Simulation summary

rock-salt VC was studied in r²SCAN, where its formation energy equals -0.54 eV per atom. In the lab, it shows a formation enthalpy of -105.1 kJ/mol (B1, 298 K).